DFT results

MgSc2GeN4 (No. 121), ε_[100] = -0.5%, uniaxial | r2SCAN | volume: 13.2 Å³/atom
IrSbP (P21/c), -0.8% biaxial strain in the (001) plane | PBEsol | volume: 18.2 Å³/atom
Zr9Pd11 (No. 87), at 8 gigapascals | r2SCAN | volume: 17.5 Å³/atom
ordered Sn0.5Ge2.5Pb (No. 25), ε_[001] = -0.75%, uniaxial | r2SCAN | volume: 28.6 Å³/atom
Ca2Pt2Al (Immm) | PBEsol | volume: 20.9 Å³/atom
C18H16O2 (No. 14) | r²SCAN+D3(BJ) | volume: 8.7 Å³/atom
Ba3Mg3In2Ga (P-62m), +3% biaxial strain in the (11-20) plane | r²SCAN+SOC | volume: 33.7 Å³/atom
Ag7Cu (No. 139) | PBEsol | volume: 16.0 Å³/atom